Relaxed structures from a DFT study of these cases:
- interstitial O in Al3Zr (Pm-3m)
- interstitial O next to a vacancy of Zr in Al3Zr (Pm-3m)
- interstitial O next to a vacancy of Al in Al3Zr (Pm-3m)

They can include metastable forms and reference structures, such as a clean host or a free molecule. Learned potentials proposed many of the starting structures, and made any amorphous part.

A periodic cell (Al162OZr54), relaxed in r2SCAN:
217
Lattice="12.2604 0 12.2604 0 12.2604 12.2604 0 -12.2604 12.2604" pbc="T T T"
Al 2.08 2.006 4.211
Al 4.085 -2.048 6.132
Al 2.042 -0.025 6.138
Al 0.005 2.036 6.116
Al 2.044 -2.047 8.178
Al 6.13 -2.043 8.178
Zr 4.091 -0.005 8.176
Al 2.043 2.044 8.162
Al 6.134 2.043 8.178
Al 2.043 6.134 8.181
Al 4.085 -6.128 10.212
Al 2.044 -4.082 10.214
Al 6.13 -4.082 10.217
Al 4.085 -2.043 10.217
Al 8.169 -2.043 10.217
Al 2.042 0.001 10.215
Al 6.13 0.002 10.217
Al 0.002 2.045 10.213
Al 4.086 2.044 10.215
Al 8.169 2.043 10.214
Al 2.042 4.085 10.213
Al 6.128 4.089 10.219
Al 0.002 6.128 10.221
Al 4.085 6.129 10.218
Al 2.044 8.172 10.22
Al 2.042 -6.122 12.235
Al 6.135 -6.128 12.263
Zr 4.091 -4.085 12.256
Al 2.042 -2.046 12.261
Al 6.13 -2.043 12.262
Al 10.215 -2.048 12.263
Zr 0.002 0 12.26
Zr 4.088 -0.001 12.259
Zr 8.171 -0.005 12.256
Al 2.045 2.042 12.26
Al 6.133 2.044 12.261
Zr 0.003 4.084 12.263
Zr 4.087 4.085 12.26
Al 2.045 6.128 12.261
Al 6.129 6.129 12.263
Zr -0.001 8.17 12.258
Zr 4.087 8.173 12.26
Al 2.044 10.213 12.265
Zr 0.002 12.256 12.256
Al 2.08 -8.05 14.267
Al 0.005 -6.144 14.297
Al 4.112 -6.122 14.305
Al 2.043 -4.099 14.304
Al 6.134 -4.082 14.303
Al 0.002 -2.048 14.305
Al 4.086 -2.046 14.305
Al 8.169 -2.047 14.303
Al 2.045 0 14.302
Al 6.133 0.001 14.305
Al 10.209 -0.025 14.305
Al 0.003 2.041 14.302
Al 4.087 2.042 14.302
Al 8.186 2.044 14.304
Al 12.136 2.006 14.267
Al 2.045 4.084 14.302
Al 6.135 4.085 14.305
Al 0.002 6.127 14.303
Al 4.087 6.128 14.303
Al 8.166 6.134 14.304
Al 2.044 8.166 14.303
Al 6.127 8.172 14.303
Al 4.082 10.213 14.304
Al 2.027 12.204 14.32
O 1.207 -9.38 15.14
Al 2.05 -6.144 16.342
Zr 8.174 -4.088 16.35
Al 2.042 -2.048 16.345
Al 6.128 -2.042 16.349
Zr 0.003 0.002 16.345
Zr 4.087 0 16.346
Al 2.045 2.041 16.344
Al 6.135 2.045 16.345
Al 10.231 2.036 16.342
Zr 0.004 4.083 16.343
Zr 4.085 4.084 16.345
Al 2.044 6.127 16.345
Al 6.126 6.128 16.345
Zr 4.089 8.17 16.348
Al 2.046 10.196 16.348
Zr 4.091 12.256 16.346
Zr 4.176 -8.142 16.378
Al 6.152 -6.117 16.351
Zr 4.091 -4.089 16.351
Al 10.204 -2.065 16.351
Zr 12.229 -0.089 16.378
Zr 8.176 -0.004 16.351
Zr 8.175 4.093 16.353
Zr 12.164 4.183 16.444
Al 10.186 6.161 16.358
Zr 8.168 8.179 16.351
Al 6.135 -12.258 18.393
Al 4.112 -10.216 18.398
Al 2.05 -8.178 18.376
Al 6.152 -8.17 18.403
Al 4.088 -6.12 18.401
Al 8.181 -6.126 18.394
Al 2.043 -4.079 18.394
Al 6.131 -4.078 18.395
Al 10.213 -4.094 18.394
Al 12.256 -2.065 18.403
Al 0.002 -2.039 18.389
Al 4.085 -2.042 18.39
Al 8.165 -2.044 18.395
Al 2.045 0 18.388
Al 6.129 0.002 18.39
Al 10.207 -0.001 18.401
Al 0.002 2.043 18.387
Al 4.087 2.042 18.388
Al 8.166 2.044 18.394
Al 2.044 4.085 18.387
Al 6.126 4.085 18.389
Al 10.186 4.097 18.422
Al 0.001 6.127 18.387
Al 4.086 6.128 18.389
Al 8.143 6.139 18.399
Al 12.25 6.161 18.422
Al 2.045 8.167 18.392
Al 6.127 8.172 18.392
Zr 4.091 -8.17 20.432
Zr 8.174 -8.171 20.433
Al 6.131 -6.125 20.443
Al 10.213 -6.126 20.427
Zr 4.087 -4.083 20.438
Zr 8.169 -4.082 20.438
Zr 12.258 -4.088 20.433
Al 2.044 -2.04 20.433
Al 6.127 -2.041 20.436
Al 10.212 -2.044 20.443
Zr -0.001 -0.002 20.43
Zr 4.087 0 20.433
Zr 8.169 -0.001 20.438
Zr 12.257 -0.004 20.432
Al 2.044 2.042 20.427
Al 6.127 2.043 20.433
Al 10.213 2.044 20.442
Zr 4.089 4.088 20.43
Zr 8.168 4.09 20.439
Zr 12.255 4.093 20.432
Al 2.045 6.132 20.427
Al 6.127 6.132 20.433
Zr 4.09 8.174 20.434
Zr 8.167 8.18 20.44
Zr 12.257 8.179 20.439
Zr 8.173 12.257 20.434
Al 10.208 6.139 20.465
Al 10.215 -12.258 22.473
Al 10.204 -8.17 22.456
Al 8.165 -6.125 22.476
Al 12.256 -6.117 22.456
Al 6.127 -4.085 22.48
Al 10.212 -4.078 22.476
Al 0.003 -2.041 22.48
Al 4.083 -2.038 22.483
Al 8.172 -2.041 22.48
Al 12.259 -2.042 22.479
Al 2.044 0.005 22.473
Al 6.125 0.004 22.483
Al 10.218 0.002 22.478
Al 4.082 2.043 22.473
Al 8.175 2.043 22.48
Al 2.046 4.088 22.457
Al 6.127 4.084 22.48
Al 10.219 4.085 22.482
Al 8.175 6.132 22.48
Al 10.215 8.172 22.48
Zr 12.229 -8.142 24.431
Al 10.209 -10.216 24.495
Zr 8.176 -8.17 24.516
Al 10.207 -6.12 24.519
Zr 8.169 -4.083 24.52
Zr 12.257 -4.089 24.516
Al 6.125 -2.038 24.524
Al 10.218 -2.042 24.523
Zr 4.074 0.012 24.533
Zr 8.175 0 24.52
Al 6.134 2.043 24.525
Al 10.219 2.042 24.521
Al 2.027 2.06 24.465
Zr 4.091 4.085 24.516
Zr 8.177 4.088 24.519
Al 10.219 6.128 24.521
Zr 8.173 8.174 24.517
Al 10.231 -8.178 26.557
Al 10.213 -4.079 26.565
Al 8.175 -2.04 26.563
Al 6.134 0.005 26.564
Al 10.219 0 26.563
Al 8.181 2.042 26.563
Al 4.143 2.06 26.581
Al 6.151 4.088 26.562
Al 10.221 4.085 26.564
Al 8.181 6.132 26.563
Al 10.216 8.167 26.563
Al 12.259 10.196 26.562
Zr 12.255 -4.089 28.613
Al 6.127 -2.041 28.604
Al 10.219 -2.039 28.606
Zr 8.177 -0.002 28.609
Al 6.151 2.041 28.609
Al 10.221 2.043 28.606
Zr 8.186 4.09 28.611
Al 10.221 6.127 28.606
Zr 12.257 8.161 28.611
Al 10.219 0 30.649
Al 10.221 4.086 30.647
Al 10.208 -4.056 30.66
Al 8.175 -2.04 30.653
Al 8.181 2.042 30.652
Al 10.215 -2.04 32.693
Al 10.216 2.042 32.687
Zr 12.257 4.09 32.681
Al 12.259 2.041 34.717

A periodic cell (Al162OZr53), relaxed in r2SCAN:
216
Lattice="12.2604 0 12.2604 0 12.2604 12.2604 0 -12.2604 12.2604" pbc="T T T"
Al 2.028 -2.042 4.099
Zr 4.077 -0.002 4.077
Al 2.017 2.017 4.112
Al 4.086 -2.044 6.131
Al 2.047 -0.002 6.146
Al 6.127 0.001 6.127
Al 4.08 2.04 6.128
Al 2.04 4.08 6.128
Al 0.001 6.127 6.127
Zr 4.091 -4.084 8.177
Al 2.046 -2.044 8.182
Al 6.135 -2.041 8.18
Zr 4.088 -0.002 8.177
Zr 8.177 0.002 8.177
Al 2.043 2.043 8.18
Al 6.129 2.042 8.174
Zr 4.083 4.083 8.174
Al 2.042 6.129 8.174
Zr 0.002 8.177 8.177
Al 2.028 -8.162 10.218
Al 4.086 -6.129 10.216
Al 2.046 -4.079 10.216
Al 6.135 -4.081 10.219
Al 0.001 -2.04 10.221
Al 4.089 -2.041 10.219
Al 8.186 -2.029 10.231
Al 2.044 0.002 10.221
Al 6.133 0.002 10.216
Al 0.002 2.044 10.221
Al 4.085 2.043 10.218
Al 8.182 2.034 10.227
Al 2.043 4.085 10.218
Al 6.128 4.084 10.215
Al 0.002 6.133 10.216
Al 4.084 6.128 10.215
Al 2.034 8.182 10.227
Zr 4.077 -8.183 12.258
Al 2.047 -6.115 12.259
Al 6.127 -6.133 12.261
Zr 4.088 -4.083 12.259
Zr 8.177 -4.083 12.262
Al 2.044 -2.04 12.262
Al 6.133 -2.044 12.262
Al 10.282 -1.978 12.265
Zr 0.004 0.004 12.264
Zr 4.091 0.001 12.261
Zr 8.169 0.002 12.262
Al 2.044 2.044 12.262
Al 6.132 2.048 12.262
Zr 0.001 4.091 12.261
Zr 4.086 4.086 12.26
Al 2.048 6.132 12.262
Al 6.129 6.129 12.259
Zr 0.002 8.169 12.262
O 1.1 -11.16 13.361
Al 2.017 -8.148 14.277
Al 4.08 -6.132 14.3
Al 2.043 -4.08 14.303
Al 6.129 -4.086 14.302
Al 0.002 -2.04 14.304
Al 4.085 -2.042 14.303
Al 8.182 -2.033 14.294
Al 12.257 -1.992 14.273
Al 2.044 0.002 14.305
Al 6.132 0.002 14.308
Al 10.269 -0.003 14.273
Al 0.002 2.044 14.305
Al 4.087 2.043 14.304
Al 8.185 2.034 14.294
Al 12.138 2.014 14.275
Al 2.043 4.087 14.304
Al 6.132 4.086 14.304
Al 0.002 6.132 14.308
Al 4.086 6.132 14.304
Al 8.169 6.133 14.306
Al 2.034 8.185 14.294
Al 6.133 8.169 14.306
Al 2.014 12.138 14.275
Zr 4.069 -8.191 16.33
Al 2.04 -6.132 16.34
Al 6.124 -6.136 16.339
Zr 4.083 -4.086 16.344
Zr 8.174 -4.086 16.339
Al 2.043 -2.042 16.346
Al 6.128 -2.045 16.344
Al 10.212 -2.048 16.349
Zr 4.086 0 16.346
Al 2.043 2.043 16.347
Al 6.132 2.044 16.346
Zr 0 4.086 16.346
Zr 4.085 4.085 16.346
Zr 8.179 4.084 16.344
Zr 12.258 4.077 16.337
Al 2.044 6.132 16.346
Al 6.131 6.131 16.344
Al 10.216 6.131 16.347
Zr 4.084 8.179 16.344
Al 6.131 10.216 16.347
Zr 12.256 -4.089 16.354
Zr 0.001 0.001 16.352
Zr 8.171 -0.004 16.354
Zr 12.226 -0.034 16.441
Al 10.218 2.028 16.359
Zr 8.177 8.177 16.352
Al 6.124 -8.182 18.384
Al 4.079 -6.136 18.384
Al 8.172 -6.135 18.386
Al 12.259 -6.132 18.389
Al 2.042 -4.086 18.39
Al 6.126 -4.088 18.386
Al 10.21 -4.095 18.391
Al 12.256 -2.059 18.411
Al 0.002 -2.044 18.394
Al 4.084 -2.045 18.389
Al 8.166 -2.05 18.391
Al 2.048 0.002 18.392
Al 6.129 -0.001 18.389
Al 10.201 -0.004 18.411
Al 0.002 2.048 18.392
Al 4.086 2.044 18.392
Al 8.169 2.046 18.393
Al 12.259 2.047 18.406
Al 2.044 4.086 18.392
Al 6.131 4.084 18.391
Al 10.216 4.086 18.392
Al 4.084 6.131 18.391
Al 8.178 6.133 18.394
Al 2.046 8.169 18.393
Al 6.133 8.178 18.394
Zr 8.174 -8.182 20.434
Zr 12.256 -8.167 20.432
Al 6.126 -6.135 20.432
Al 10.21 -6.13 20.426
Zr 4.079 -4.086 20.434
Zr 8.169 -4.091 20.43
Zr 12.259 -4.086 20.435
Al 2.034 -2.033 20.442
Al 6.131 -2.05 20.426
Al 10.213 -2.047 20.443
Zr 0.002 0.002 20.429
Zr 4.093 -0.004 20.432
Zr 8.175 -0.002 20.435
Zr 12.257 -0.004 20.444
Al 2.034 2.034 20.446
Al 6.133 2.046 20.429
Al 10.216 2.046 20.442
Zr 4.084 4.084 20.439
Zr 8.177 4.091 20.437
Zr 12.259 4.088 20.437
Al 2.046 6.133 20.429
Al 6.133 6.133 20.438
Al 10.219 6.135 20.44
Zr 8.183 8.183 20.443
Al 10.282 -12.256 22.543
Al 12.257 -10.248 22.529
Al 10.212 -8.172 22.472
Al 8.166 -6.13 22.471
Al 12.256 -6.11 22.462
Al 6.131 -4.095 22.471
Al 10.213 -4.078 22.473
Al 0.004 -1.978 22.543
Al 4.088 -2.048 22.472
Al 8.182 -2.047 22.473
Al 2.013 -0.003 22.529
Al 6.151 -0.004 22.462
Al 10.221 0.001 22.481
Al 4.099 2.028 22.478
Al 8.182 2.046 22.477
Al 6.131 4.086 22.477
Al 10.219 4.089 22.479
Al 8.18 6.135 22.479
Al 10.231 8.186 22.492
Al 2.014 2.014 24.398
Al 10.269 -10.248 24.518
Zr 8.171 -8.167 24.516
Zr 12.226 -8.08 24.487
Al 10.201 -6.11 24.517
Zr 4.093 -4.089 24.516
Zr 8.175 -4.086 24.519
Zr 12.257 -4.076 24.517
Al 6.151 -2.059 24.517
Al 2.013 -1.992 24.518
Al 10.221 -2.04 24.521
Zr 4.181 -0.034 24.487
Zr 8.184 -0.004 24.517
Al 6.146 2.047 24.519
Al 10.221 2.044 24.522
Zr 8.177 4.088 24.519
Al 10.216 6.133 24.522
Al 10.218 -8.162 26.549
Al 4.099 -2.042 26.549
Al 4.112 2.017 26.537
Al 12.259 -6.115 26.567
Al 10.216 -4.079 26.566
Al 8.182 -2.044 26.566
Al 6.146 -0.002 26.567
Al 10.221 0.002 26.565
Al 8.18 2.043 26.564
Al 6.128 4.08 26.561
Al 10.218 4.085 26.564
Al 8.174 6.129 26.562
Al 10.227 8.182 26.555
Zr 12.259 -4.083 28.609
Al 10.219 -2.041 28.609
Zr 8.177 -0.002 28.609
Al 6.128 2.04 28.601
Al 10.218 2.043 28.606
Zr 8.174 4.083 28.604
Al 10.215 6.128 28.604
Al 10.215 4.084 30.649
Al 10.219 -4.081 30.656
Al 8.18 -2.041 30.656
Al 10.216 0.002 30.654
Al 8.174 2.042 30.65
Al 10.231 -2.029 32.706
Al 10.227 2.034 32.703

A periodic cell (Al161OZr54), relaxed in r2SCAN:
216
Lattice="12.2604 0 12.2604 0 12.2604 12.2604 0 -12.2604 12.2604" pbc="T T T"
Al 0.002 -2.025 2.042
Al 2.012 -0.02 2.041
Zr 4.076 0.004 4.081
Al 2.044 2.03 4.125
Al 4.084 -2.044 6.13
Al 2.039 -0.009 6.132
Al 2.043 -2.045 8.177
Al 6.131 -2.042 8.177
Zr 4.09 -0.003 8.173
Al 2.042 2.045 8.165
Al 6.134 2.042 8.178
Al 2.04 6.129 8.175
Al 0.002 -10.218 10.235
Al 4.084 -6.13 10.216
Al 2.043 -4.083 10.215
Al 6.131 -4.083 10.219
Al -0.001 -2.042 10.219
Al 4.085 -2.044 10.217
Al 8.173 -2.04 10.221
Al 2.041 0 10.214
Al 6.134 0.004 10.22
Al 0.001 2.043 10.211
Al 4.085 2.043 10.213
Al 2.04 4.085 10.209
Al 6.13 4.085 10.218
Al 0.001 6.127 10.219
Al 4.082 6.128 10.215
Al 2.042 8.168 10.217
Al 2.012 -10.22 12.24
Zr 4.076 -8.179 12.265
Al 2.039 -6.128 12.251
Al 6.131 -6.131 12.264
Zr 4.09 -4.087 12.258
Al 2.041 -2.047 12.26
Al 6.134 -2.041 12.264
Al 10.221 -2.04 12.265
Zr 0.001 0 12.261
Zr 4.085 -0.003 12.258
Zr 8.185 0.005 12.266
Al 2.043 2.041 12.258
Al 6.129 2.042 12.259
Zr 0.001 4.083 12.261
Zr 4.084 4.085 12.258
Zr 8.172 4.086 12.256
Al 2.042 6.129 12.259
Al 6.129 6.128 12.263
Zr 4.086 8.172 12.258
Al 2.043 10.215 12.264
Al 2.044 -8.135 14.29
Al 4.098 -6.133 14.306
Al 2.042 -4.096 14.305
Al 6.134 -4.082 14.303
Al 0.001 -2.049 14.304
Al 4.085 -2.047 14.304
Al 8.184 -2.036 14.304
Al 2.043 -0.002 14.302
Al 6.129 -0.001 14.302
Al 10.262 0.036 14.314
Al 0.002 2.04 14.301
Al 4.086 2.041 14.301
Al 8.15 2.045 14.305
Al 2.044 4.084 14.3
Al 6.127 4.085 14.303
Al 0.003 6.128 14.303
Al 4.083 6.129 14.302
Al 2.044 8.168 14.302
Al 6.125 8.174 14.304
Al 4.072 10.218 14.303
O 1.116 -9.42 15.1
Al 2.044 -6.155 16.332
Al 6.15 -6.12 16.349
Zr 4.091 -4.092 16.349
Zr 8.177 -4.084 16.348
Al 2.04 -2.051 16.345
Al 6.13 -2.042 16.345
Zr 0.001 0.001 16.343
Zr 4.084 -0.003 16.346
Zr 8.172 -0.004 16.347
Al 2.044 2.04 16.344
Al 6.127 2.042 16.346
Al 10.233 2.029 16.335
Zr 0.003 4.081 16.341
Zr 4.082 4.085 16.345
Zr 8.171 4.087 16.347
Al 2.041 6.128 16.345
Al 6.127 6.127 16.343
Zr 4.087 8.17 16.349
Zr 8.167 8.178 16.349
Al 2.043 10.203 16.342
Zr 4.169 -8.147 16.374
Al 10.213 -2.052 16.35
Zr 12.237 -0.083 16.398
Zr 12.185 4.121 16.382
Al 10.191 6.148 16.356
Al 6.131 -12.257 18.39
Al 4.098 -10.215 18.388
Al 2.044 -8.189 18.366
Al 6.15 -8.171 18.401
Al 4.085 -6.124 18.397
Al 8.182 -6.127 18.394
Al 2.04 -4.086 18.389
Al 6.131 -4.082 18.393
Al 10.214 -4.097 18.394
Al 12.253 -2.059 18.4
Al 0.001 -2.042 18.387
Al 4.082 -2.045 18.388
Al 8.166 -2.043 18.394
Al 2.042 -0.002 18.39
Al 6.129 0.002 18.388
Al 10.206 -0.006 18.4
Al 0.003 2.042 18.388
Al 4.083 2.041 18.389
Al 8.177 2.042 18.388
Al 12.258 2.031 18.358
Al 2.041 4.085 18.388
Al 6.127 4.083 18.387
Al 10.191 4.096 18.409
Al -0.001 6.126 18.387
Al 4.083 6.129 18.389
Al 8.148 6.134 18.394
Al 12.251 6.141 18.401
Al 2.043 8.166 18.391
Al 6.127 8.173 18.392
Al 8.175 10.219 18.393
Zr 4.091 -8.172 20.429
Zr 8.177 -8.173 20.437
Al 6.131 -6.128 20.439
Al 10.214 -6.126 20.424
Zr 4.087 -4.086 20.434
Zr 8.166 -4.083 20.438
Zr 12.258 -4.087 20.434
Al 2.042 -2.044 20.429
Al 6.126 -2.043 20.435
Al 10.212 -2.045 20.442
Zr 4.086 -0.003 20.432
Zr 8.167 0 20.439
Zr 12.257 -0.001 20.434
Al 2.044 2.042 20.429
Al 6.125 2.043 20.435
Al 10.211 2.043 20.439
Zr 4.087 4.089 20.43
Zr 8.167 4.088 20.438
Zr 12.254 4.086 20.426
Al 2.043 6.13 20.426
Al 6.127 6.131 20.434
Zr 4.09 8.174 20.434
Zr 8.169 8.178 20.439
Zr 12.258 8.174 20.434
Zr 8.177 12.258 20.437
Al 10.211 6.134 20.455
Al 10.221 -12.255 22.48
Al 8.184 -10.217 22.484
Al 10.213 -8.17 22.469
Al 8.166 -6.127 22.477
Al 12.253 -6.121 22.462
Al 6.126 -4.086 22.478
Al 10.212 -4.078 22.476
Al 0.003 -2.043 22.477
Al 4.083 -2.04 22.48
Al 8.171 -2.042 22.479
Al 2.043 0.004 22.475
Al 6.124 0.005 22.483
Al 10.217 0.002 22.478
Al 4.072 2.043 22.479
Al 8.175 2.043 22.48
Al 2.043 4.082 22.463
Al 6.123 4.083 22.483
Al 10.219 4.085 22.478
Al 8.175 6.132 22.479
Al 10.217 8.172 22.478
Zr 12.237 -8.123 24.438
Al 10.206 -6.121 24.515
Zr 8.167 -4.081 24.521
Zr 12.257 -4.087 24.52
Al 6.124 -2.038 24.525
Al 10.217 -2.043 24.523
Zr 0.003 -0.021 24.5
Zr 4.082 0.009 24.53
Zr 8.176 -0.001 24.52
Al 6.135 2.045 24.523
Al 10.219 2.042 24.52
Zr 8.179 4.089 24.519
Al 10.221 6.13 24.52
Zr 8.177 8.176 24.519
Zr 12.259 8.172 24.522
Al 10.262 -10.207 24.557
Al 10.233 -8.186 26.55
Al 12.258 -6.163 26.552
Al 8.177 -6.133 26.562
Al 10.211 -4.082 26.564
Al 8.175 -2.041 26.564
Al 6.135 0.002 26.566
Al 10.219 -0.001 26.563
Al 8.18 2.042 26.562
Al 4.152 2.054 26.575
Al 6.149 4.089 26.561
Al 10.22 4.085 26.564
Al 8.181 6.133 26.563
Al 10.218 8.168 26.564
Zr 12.254 -4.095 28.606
Al 6.123 -2.038 28.604
Al 10.219 -2.043 28.605
Zr 8.179 -0.001 28.61
Al 6.149 2.04 28.609
Al 10.22 2.043 28.606
Zr 8.187 4.089 28.61
Al 10.222 6.129 28.608
Zr 12.258 8.167 28.606
Al 10.222 4.087 30.65
Al 10.211 -4.065 30.655
Al 10.221 -0.001 30.651
Al 8.181 2.042 30.654
Al 10.217 -2.042 32.693
Zr 12.259 0.001 32.693
Al 10.218 2.043 32.689
Zr 12.258 4.085 32.688
